[r²SCAN] amorphous multicomponent oxide with In, Ga and Zn cations in a mole ratio of 2:3:1, O atom (bonded to 1 In and 2 Ga; 3.16 Å from the defect) at an O vacancy (charge 0; the missing O was bonded to 2 In, 1 Ga and 1 Zn; nearest metals Ga at 1.6 Å, In at 1.7 Å, Zn at 2.1 Å, In at 2.5 Å and In at 3.5 Å) (remark: not checked against measurements; a learned potential made the glass; with the core hole its sign may differ): initial-state O 1s core-level binding energy shift relative to the O average in the defect-free film = 0.40 eV, initial-state ΔBE(O 1s) vs. the same atom without the defect = -0.15 eV
[r²SCAN] amorphous InGaZnO4, O atom (bonded to 2 Ga and 1 Zn; 3.06 Å from the defect) at interstitial H (charge -1; as H on metal; nearest metals Zn at 1.7 Å, Zn at 1.7 Å, In at 2.6 Å, Ga at 3.3 Å and Zn at 3.3 Å) (remark: not checked against measurements; a learned potential made the glass; usually not the lowest form at this charge; without the cell's charged background, about 0.2 eV higher per unit of positive charge; with the core hole its sign may differ): initial-state O 1s core-level binding energy shift relative to the O average in the defect-free film = 0.02 eV, initial-state ΔBE(O 1s) vs. the same atom without the defect = -0.02 eV
[r²SCAN] amorphous multicomponent oxide with In, Ga and Zn cations in a mole ratio of 3:1:2, O atom (bonded to 3 In; to 3 In and 1 Zn without the defect; 2.46 Å from the defect) at an O vacancy holding one H (charge -1; as H on metal; the missing O was bonded to 2 In and 1 Ga; nearest metals Ga at 1.8 Å, In at 2.2 Å, In at 2.4 Å, Ga at 3.4 Å and Zn at 3.5 Å) (remark: not checked against measurements; a learned potential made the glass; it may ionize in a larger cell; metals trap two of the electrons, and in HSE06 such forms are almost never as stable as charge +1; without the cell's charged background, about 0.2 eV higher per unit of positive charge; with the core hole its sign may differ): initial-state O 1s core-level binding energy shift relative to the O average in the defect-free film = -0.40 eV, initial-state ΔBE(O 1s) vs. the same atom without the defect = 0.11 eV
[r²SCAN] amorphous In-Ga-Zn oxide (In:Ga:Zn = 1:3:2), O atom (bonded to 2 Ga and 1 Zn; 3.09 Å from the defect) at interstitial H (charge -1; as a hydroxyl; nearest metals Zn at 2.6 Å, Ga at 2.6 Å, Ga at 2.7 Å, In at 3.3 Å and In at 3.3 Å) (remark: not checked against measurements; a learned potential made the glass; metals trap two of the electrons, and in HSE06 such forms are almost never as stable as charge +1; without the cell's charged background, about 0.2 eV higher per unit of positive charge; with the core hole its sign may differ): initial-state O 1s core-level binding energy shift relative to the O average in the defect-free film = 0.18 eV, initial-state ΔBE(O 1s) vs. the same atom without the defect = 0.05 eV
[r²SCAN] amorphous-phase In2O3, O atom (bonded to 3 In; 2.86 Å from the defect) at interstitial H (charge -1; as a hydroxyl; nearest metals In at 2.6 Å, In at 2.7 Å, In at 2.8 Å, In at 2.8 Å and In at 3.1 Å) (remark: not checked against measurements; a learned potential made the glass; it may ionize in a larger cell; metals trap two of the electrons, and in HSE06 such forms are almost never as stable as charge +1; includes a lasting rearrangement of the glass; without the cell's charged background, about 0.2 eV higher per unit of positive charge; with the core hole its sign may differ): initial-state O 1s core-level binding energy shift relative to the O average in the defect-free film = -0.11 eV, initial-state ΔBE(O 1s) vs. the same atom without the defect = 0.08 eV
[r²SCAN] amorphous multicomponent oxide with In, Ga and Zn cations in a mole ratio of 5:1:6, O atom (bonded to 1 In and 3 Zn; 2.68 Å from the defect) at an O vacancy holding two H (charge +2; as one H on metal and a hydroxyl; the missing O was bonded to 1 In and 3 Zn; nearest metals Zn at 1.8 Å, In at 2.0 Å, Zn at 2.4 Å, Zn at 2.4 Å and In at 3.6 Å) (remark: not checked against measurements; a learned potential made the glass; includes a lasting rearrangement of the glass; without the cell's charged background, about 0.2 eV higher per unit of positive charge; with the core hole its sign may differ): initial-state O 1s core-level binding energy shift relative to the O average in the defect-free film = 0.16 eV, initial-state ΔBE(O 1s) vs. the same atom without the defect = -0.15 eV
[r²SCAN] amorphous In-Ga-Zn oxide (In:Ga:Zn = 2:2:1), O atom (bonded to 2 Ga and 2 Zn; to 2 Ga and 1 Zn without the defect; 2.36 Å from the defect) at interstitial H (charge +1; as a hydroxyl; nearest metals Zn at 2.4 Å, In at 2.4 Å, Zn at 2.6 Å, Ga at 2.7 Å and Zn at 2.9 Å) (remark: not checked against measurements; a learned potential made the glass; without the cell's charged background, about 0.2 eV higher per unit of positive charge; with the core hole its sign may differ): initial-state O 1s core-level binding energy shift relative to the O average in the defect-free film = 0.58 eV, initial-state ΔBE(O 1s) vs. the same atom without the defect = 0.40 eV
[r²SCAN] amorphous multicomponent oxide with In, Ga and Zn cations in a mole ratio of 5:1:3, O atom (neighbours Ga at 1.87 Å (which has 3 O), In at 2.14 Å (6 O), In at 2.32 Å (5 O); 3.74 Å from the defect) at an O vacancy holding one H (charge -1; as H on metal; the missing O was bonded to 1 Ga and 2 Zn; nearest metals Zn at 2.0 Å, Zn at 2.0 Å, Ga at 2.1 Å, In at 2.6 Å and Ga at 3.3 Å) (remark: not checked against measurements; a learned potential made the glass; metals trap two of the electrons, and in HSE06 such forms are almost never as stable as charge +1; without the cell's charged background, about 0.2 eV higher per unit of positive charge; with the core hole its sign may differ): initial-state O 1s core-level binding energy shift relative to the O average in the defect-free film = -0.16 eV, initial-state ΔBE(O 1s) vs. the same atom without the defect = -0.58 eV